First-principles data

crystal & symmetry & functional & volume per atom [Å³ per atom] \\
\hline
FeCo2Al4 & I4/mmm & r²SCAN & 13.1 \\